Simulation summary

Compound  Symmetry  Case  Theory  Computed minimum vertical band gap [eV]
MgTe3  P-421m  (100) surface, 3.9 Å film  r2SCAN  1.467